DFT results

cubic Ti6PdAu in #200 / DFT (r2SCAN) / formation energy from the elements: -0.37 eV atom⁻¹
rhombohedral RhSc2AlS6 in #148 / PET-OMat-S (machine-learned potential) / formation energy from the elements: -1.24 eV atom⁻¹